In1 N3 Ti2 in No. 164, S-on-N substitution (S_N) (next to 3 In and 3 Ti), 1 out of 12 by rVV10 -> density of states N(E) averaged over approximately E_F ± 0.4 eV 0.294 states/eV per atom